Calculated properties

InGaZnO4 (amorphous, quench rate = 270 K/ps), O atom (bonded to 1 In, 1 Ga and 1 Zn; 3.82 Å from the defect) at an O vacancy (charge 0; the missing O was bonded to 1 In, 1 Ga and 2 Zn; nearest metals Ga at 1.5 Å, In at 1.9 Å, Zn at 2.2 Å, Zn at 2.5 Å and In at 3.5 Å) by r²SCAN (remark: not checked against measurements; a learned potential made the glass; with the core hole its sign may differ) -> O 1s XPS binding energy shift (initial-state approximation) referenced to the mean of all O sites in the defect-free film -0.51 eV, initial-state chemical shift of the O 1s XPS binding energy from the same atom's defect-free value -0.08 eV
non-crystalline In-Zn oxide of metal composition In:Zn = 1:3, O atom (bonded to 1 In and 3 Zn; to 1 In and 4 Zn without the defect; 3.40 Å from the defect) at interstitial H (charge +1; as a hydroxyl; nearest metals Zn at 2.3 Å, Zn at 2.3 Å, Zn at 2.5 Å, Zn at 2.5 Å and In at 2.6 Å) by r²SCAN (remark: not checked against measurements; a learned potential made the glass; without the cell's charged background, about 0.2 eV higher per unit of positive charge; with the core hole its sign may differ) -> O 1s XPS binding energy shift (initial-state approximation) referenced to the mean of all O sites in the defect-free film 0.17 eV, initial-state chemical shift of the O 1s XPS binding energy from the same atom's defect-free value 0.05 eV